* CuSe$_{3}$SrV in P2$_{1}$/m, monoclinic: DFT (r2SCAN) density 5.49 g/cm^3
* Cr3GeN in Cmcm: DFT (r2SCAN) density 6.55 g/cm^3